Simulation summary

Formula, Case, Method, Result
eighth transition state in the aqueous cleavage of the Si-N bond of Si(NH2)F2-NHSiH3 (a cluster model of silicon nitride) by water (helped by H3PO4), "3 further explicit waters, etchant at 1 mol/L, associative path; at this point: Si-N breaks", B3LYP-D4/C-PCM, Si(central)–N(leaving) bond length 3.287 Å; imaginary frequency (absolute value) 69 cm-1
fourth transition state in the aqueous cleavage of the Si-N bond of Si(NHSiH3)(OSiH3)(OH)-NHSiH3 (a cluster model of silicon oxynitride) by acid hydrolysis with H3O⁺, "3 further explicit waters, etchant at 1 mol/L, associative path; at this point: Si-N breaks", B3LYP-D4/C-PCM, Si(central)–N(leaving) bond length 2.622 Å; imaginary frequency (absolute value) 92 cm-1
the third transition state in the aqueous cleavage of the Si-N bond of SiF3-N(SiH3)2 (a cluster model of silicon nitride) by HF, "3 further explicit waters, etchant at 1 mol/L, associative path; at this point: Si-O forms", B3LYP-D4/C-PCM, Si(central)–N(leaving) bond length 1.941 Å; imaginary frequency (absolute value) 85 cm-1; Si···O distance for the bond being formed 3.007 Å; angle between the forming bond and the leaving-group bond 87 deg
first transition state for Si–N bond cleavage in Si(NH2)3-NHBH2 (SiBN cluster model) by HF in water, "3 further explicit waters, etchant at 1 mol/L, associative path; at this point: Si-F forms", B3LYP-D4/C-PCM, Si(central)–N(leaving) bond length 1.757 Å; imaginary frequency (absolute value) 112 cm-1; Si···F distance for the bond being formed 2.471 Å; angle between the forming bond and the leaving-group bond 174 deg
the first transition state in the aqueous cleavage of the Si-N bond of Si(NH2)3-NH2 (a cluster model of silicon nitride) by water, "3 further explicit waters, in pure water, associative path; at this point: Si-O forms", B3LYP-D4/C-PCM, Si(central)–N(leaving) bond length 1.727 Å; imaginary frequency (absolute value) 117 cm-1; Si···O distance for the bond being formed 2.570 Å; angle between the forming bond and the leaving-group bond 178 deg
second transition state for H2SO4-assisted hydrolysis of the Si–N bond in the silicon nitride cluster model Si(NH2)3-NH2 in aqueous solution, "3 further explicit waters, etchant at 1 mol/L, its parts already together, associative path; at this point: H transfer", B3LYP-D4/C-PCM, Si(central)–N(leaving) bond length 2.011 Å; imaginary frequency (absolute value) 511 cm-1
first intermediate in the aqueous cleavage of the Si-N bond of Si(OPO(OH)2)(OH)2-NHSiH3 (a cluster model of nitride in phosphoric acid) by HF2⁻, "3 further explicit waters, etchant at 1 mol/L, associative path; at this point: adduct", B3LYP-D4/C-PCM, Si(central)–N(leaving) bond length 1.725 Å; silicon–fluorine distance in the new bond 1.729 Å; angle between the newly formed bond and the leaving-group bond 92 deg
third transition state in the aqueous cleavage of the Si-N bond of SiCl(OH)2-NHSiH3 (a cluster model of nitride with leftover Cl) by H3PO4, "3 further explicit waters, etchant at 1 mol/L, associative path; at this point: Si-N breaks", B3LYP-D4/C-PCM, Si(central)–N(leaving) bond length 2.738 Å; imaginary frequency (absolute value) 84 cm-1